Sr2Cu2ZnO2S2 [#139]; r2SCAN meta-GGA; m_e* in the ab plane: 0.25 m_e; c-axis electron effective mass: 0.23 m_e